At the r²SCAN+rVV10 shifted to the HSE06 gap level, KNa4SnSb3 [P21/c] shows a calculated optical absorption onset relative to Eg of 0.35 eV, a direct absorption onset at α = 10 μm⁻¹ of 1.58 eV, an absorption coefficient at 589 nm from direct transitions of 25 per μm and an ideal solar cell efficiency η (thickness L = 0.5 μm, direct absorption) of 21.3 %.